Simulation summary

We ran HSE06 + transition-state theory with r2SCAN prefactors on an O vacancy decorated with two H atoms in amorphous InGaZnO<sub>4</sub> quenched at 3 K/ps (avg. over sites) (remark: a learned potential made the glass; not checked against measurements; in r2SCAN it would probably ionise first at some sites) and found that its log10 of the lowest-barrier hop's rate per second (charge 0, H moves among the metals, at 100 °C) is 3.4, its log10 of the lowest-barrier hop's rate per second (charge 0, H moves among the metals, at 250 °C) is 6.2 and its log10 of the lowest-barrier hop's rate per second (charge 0, H moves among the metals, at 400 °C) is 7.8.